DFT results

beta-Ga2O3 in C2/m, Li on Ga's site next to Zr on Ga's site, charge 0, spin 1/2, on the Ga site with 4 O at a mean 1.84 Å and the Ga site with 6 O at a mean 2.00 Å, about C1 symmetry, nucleus: Li with 4 O at 1.86 to 1.94 Å, part of the defect, 1.94 Å from the atom with the most spin by HSE06 => principal ⁷Li hyperfine value (smallest in size) 2.78 MHz, principal ⁷Li hyperfine value (middle in size) -5.39 MHz, principal ⁷Li hyperfine value (largest in size) -6.22 MHz